Simulation summary

PET-OMat-S (machine-learned potential) run on CaHfPt2 (P4/mmm) finished: bulk elastic modulus = 100 GPa
DFT-PBEsol run on Nb₂V₄N₃ (C2, monoclinic) finished: bulk elastic modulus = 278 GPa
DFT-PBEsol run on CuSnAsSe (R3m) finished: bulk elastic modulus = 63 GPa
DFT-HSE06 run on LaZnGa₂ (R3̄m, rhombohedral) finished: bulk elastic modulus = 68 GPa
PET-OMat-S+D3(BJ) (machine-learned potential) run on K₄BaSnSe₂Te₂ (Pm, monoclinic) finished: bulk elastic modulus = 11 GPa
DFT-PBEsol run on GaVO₄ (I4̄, tetragonal) finished: bulk elastic modulus = 9 GPa
PET-MAD-S 1.6 (machine-learned potential) run on InYSn₂ (P4/mmm, tetragonal) finished: bulk elastic modulus = 53 GPa
DFT-PBEsol run on Ca₂PtCu₃ (R3̄m, rhombohedral) finished: bulk elastic modulus = 94 GPa
DFT-PBEsol run on Al₂S₂Se (Cc, monoclinic) finished: bulk elastic modulus = 31 GPa
PET-OMAD-S (machine-learned potential) run on In₄Al₃P₆Sb (Cm, monoclinic) finished: bulk elastic modulus = 67 GPa
DFT-PBEsol run on YSc2In3Se6 (C2/m) (remark: doubtful: it relaxed to a cell whose proportions differ from the given one's by over 8%) finished: bulk elastic modulus = 46 GPa
SevenNet-l3i5 (machine-learned potential) run on RhNiAl₂ (P4/mmm, tetragonal) finished: bulk elastic modulus = 177 GPa
PET-OMAD-S (machine-learned potential) run on Ga4AlAs5 (I-4) finished: bulk elastic modulus = 64 GPa
DFT-PBEsol run on Al₅N₂PAs₂ (R3m, rhombohedral) finished: bulk elastic modulus = 93 GPa
DFT-PBEsol run on Nb₁₀CoIr (C2/m, monoclinic) finished: bulk elastic modulus = 204 GPa
PET-MAD-S 1.6 (machine-learned potential) run on KTlH2Br4 (I422) finished: bulk elastic modulus = 15 GPa
DFT-PBEsol run on Zr6AgP2 (P-62m) finished: bulk elastic modulus = 134 GPa
Stillinger-Weber (force field) run on Cd₅HgS₄Te₂ (P3m1, trigonal) finished: bulk elastic modulus = 54 GPa
DFT-PBEsol run on RuNiCuAl₃ (P4mm, tetragonal) finished: bulk elastic modulus = 168 GPa
DFT-HSE06 run on Ba₂Sr₂ZnCd (Amm2, orthorhombic) finished: bulk elastic modulus = 15 GPa
DFT-PBEsol run on ScRuCo₂C (P4/mmm, tetragonal) finished: bulk elastic modulus = 239 GPa
DFT-r2SCAN run on Mg₂ZrO₄ (C2/m, monoclinic) finished: bulk elastic modulus = 142 GPa
DFT-HSE06 run on MgAgZn4Al6 (C2/m) finished: bulk elastic modulus = 75 GPa
DFT (LDA) run on CdCaTe₂ (P4/mmm, tetragonal) finished: bulk elastic modulus = 51 GPa
DFT-r2SCAN run on Pb₃SSe₂ (P3̄m1, trigonal) finished: bulk elastic modulus = 54 GPa
DFT-PBEsol run on MgCdZnSeS₂ (C2, monoclinic) finished: bulk elastic modulus = 61 GPa
AFQMC run on Li₄HF₃ (Pm3̄m, cubic) finished: bulk elastic modulus = 68 GPa
DFT-PBEsol run on YScCu2 (P4/mmm) finished: bulk elastic modulus = 86 GPa
DFT-PBEsol run on AsCrF₆ (R3̄, rhombohedral) finished: bulk elastic modulus = 22 GPa
DFT-PBEsol run on SrZrPbO₅ (P1̄, triclinic) finished: bulk elastic modulus = 74 GPa
SevenNet-l3i5 (machine-learned potential) run on Lu₂TeS (R3̄m, rhombohedral) finished: bulk elastic modulus = 77 GPa
PET-OMAD-S (machine-learned potential) run on VNb₂ (I4/mmm, tetragonal) finished: bulk elastic modulus = 150 GPa